Calculated properties

When W substituting for Sc at the coincidence interface of Al3Sc(111) with two sheets of graphene (most stable site, one solute atom per 0.87 nm², matched at 3:16 surface cells, rotated by 30°, graphene strained by 1.8% and 1.8%) is calculated with r²SCAN+rVV10 (remark: an idealized interface, with no sites tried inside the graphene), the r_min(W–Al) measured from the solute is 2.61 angstrom, the Bader charge of the W solute is -2.61 e and the Voronoi volume V_V of solute W is 18.8 Å^3.
When W incorporated on an interfacial Al lattice site in a commensurate Al3Sc(111)/Ru(0001) heterostructure (most stable site, one solute atom per 0.87 nm², matched at 3:13 surface cells, rotated by 16.1°, Ru strained by 2.7% and 2.7%) is calculated with r2SCAN meta-GGA (remark: an idealized interface, with no sites tried inside the Ru), the r_min(W–Al) measured from the solute is 2.76 angstrom, the r_min(W–Sc) measured from the solute is 2.84 angstrom, the Bader charge of the W solute is -1.95 e and the Voronoi volume V_V of solute W is 16.2 Å^3.